DFT results

L10 RhV, Rh-site Nb (Nb_Rh), 1 in 16 | r2SCAN-L (remark: doubtful: it includes the strain energy of another functional's geometry) | energy of substitution: 1.07 eV
AuRbCsP [P2_1/m, No. 11], K at the Rb position, 1 in 8 | DFT (r2SCAN) | energy of substitution: 0.00 eV
BiSnCu2Au2 [I4mm], Au-site Ag (Ag_Au) (next to 1 Au, 4 Bi, 4 Cu and 1 Sn), 1 in 10 | DFT (r2SCAN) | energy of substitution: 0.37 eV
Cu3Si [C2/m], Zn substituting for Si, 1 in 8 | DFT (LDA) (remark: doubtful: it includes the strain energy of another functional's geometry) | energy of substitution: -0.29 eV
AlInZnTe4 [I-4], In-site Tl (Tl_In), 1 in 8 | r2SCAN+rVV10 (remark: doubtful: it includes the strain energy of another functional's geometry) | energy of substitution: 0.87 eV
ordered Cd0.25Zn0.75Se [Cm], Zn-site Al (Al_Zn) (site 1 of 3), 1 in 12 | DFT (LDA) (remark: doubtful: it includes the strain energy of another functional's geometry) | energy of substitution: 0.60 eV
Al6Ge5 [R-3c], Al-site Sn (Sn_Al), 1 in 24 | PET-MAD-S 1.6 (machine-learned potential) | energy of substitution: 0.61 eV
CsH2I [Pmmn], I-site Te (Te_I), 1 in 8 | hybrid DFT (HSE06) (remark: doubtful: it includes the strain energy of another functional's geometry) | energy of substitution: 2.40 eV